Ba₇Ga₄Sb₉ (No. 59) was studied in r2SCAN+rVV10, from the optical spectrum, where its Drude plasma energy ħω_p equals 1.72 eV.